## C14H19NO3 (P21)
r²SCAN+rVV10 results
formation energy: -0.2 eV per atom

## CaIrInGa (C2/m)
r²SCAN results
formation energy: -0.6 eV per atom

## Ni15Ti4Zn (P4/mmm, No. 123)
r²SCAN results
formation energy: -0.4 eV per atom

## Ga2Mn3SiTm3 (P-62m, No. 189)
r²SCAN results
formation energy: -0.6 eV per atom